Calculated properties

Calculations on hexagonal NaBC (P6_3/mmc, No. 194) ((0001)-plane biaxial strain: +3%) with LDA yield a wavenumber of the lowest-lying optical phonon at the Brillouin zone centre (negative if imaginary) of 159.7 cm-1, an ε∞ (isotropic average) of 9.058 and a direction-averaged n(0) of 3.010. With PET-OMat-S (machine-learned potential), we obtain for hexagonal Sr2FeAuP2 (P-6m2, No. 187) (remark: not the ground state) a wavenumber of the lowest-lying optical phonon at the Brillouin zone centre (negative if imaginary) of 67.33 cm-1. With PBEsol, we obtain for YCuOS (R-3m) (remark: without LO-TO splitting) a maximum zone-center phonon frequency (no LO-TO splitting) of 462 cm-1. With r2SCAN, we obtain for tetragonal TaGe2 (I4/mmm, No. 139) (remark: without LO-TO splitting) a maximum zone-center phonon frequency (no LO-TO splitting) of 223 cm-1. With r2SCAN+D3(BJ), we obtain for Sc2SnS4 (R-3m) a volume per atom of 24.5 A^3/atom. Calculations on orthorhombic ZnZrO3 (Pnma, No. 62) with rigid-ion Morse (force field) yield a volume per atom of 11.5 A^3/atom. Calculations on tetragonal HfZr3W4N4 (I4mm, No. 107) with LDA yield a computed band gap of 0.00 eV. Calculations on ScInZnSe3 (Cmcm) (+2% biaxial strain in the (010) plane) with HSE06 yield a computed smallest direct gap of 2.022 eV, a strain-induced change in total energy of 5.146 meV atom⁻¹ and a half-trace of the in-plane stress tensor (compression negative) of 1.590 GPa. With HSE06, we obtain for cubic MgTiRuIr (F-43m, No. 216) ((111)-plane biaxial strain: -2%) a computed band gap of 0.00 eV. With r2SCAN, we obtain for rhombohedral GdYIr3Ga (R3m, No. 160) a transverse sound velocity vt of the polycrystalline aggregate of 2.165 km/s and a Debye temperature (elastic) of 276.2 K. Calculations on orthorhombic CoPt3O6 (Cmmm, No. 65) (pressurized to 4 GPa) with r2SCAN+rVV10 (remark: not the ground state) yield a largest single-site spin moment (m_max) of 2.655 μ_B. With PBEsol, we obtain for TiNb (Fd-3m) a volume per atom of 16.9 A^3/atom.